Computed values

Calculations on rhombohedral ordered Sr0.8Ca0.2O (R-3m, no. 166) with HSE yield a computed band gap of 4.8 eV.
With r²SCAN, we obtain for GaSnO3 (P-31m) a magnetic moment of 0.0 μB per atom.
Calculations on a (1 1 0) slab of orthorhombic VTiLiO4 (Imma, no. 74) with r2SCAN+U+rVV10 yield a surface energy of 1.3 J/m².
Calculations on tetragonal In3Pt12Ta (P4/mmm, no. 123) with r²SCAN yield a magnetic moment of 0.0 μB per atom.